{"compound": "(101̄0) MgYNi₂Si₂ surface", "space_group": "No. 164", "system": "10.5 Å film", "method": "r2SCAN meta-GGA", "work function Φ [eV]": 4.7}